crystal & symmetry & case & method & surface energy σ [J/m2] & lab value \\
\hline
α-Zr & P6$_3$/mmc & (11-20) surface plane, film thickness 9.6 Å & EAM (force field) & 1.68 & Zr (α (hcp), P63/mmc): mean surface energy 1.9 J/m² \\